DFT results

| crystal | symmetry | system | method | result |
|---|---|---|---|---|
| NbRuCo4 | F-43m | -0.75% biaxial strain in the (111) plane | DFT (PBEsol) | magnetization M 0.9 μB per atom |
| Zr3Ni4Sb2As2 | I-42m | - | MACE-MPA-0 (machine-learned potential) | K_0 121 GPa |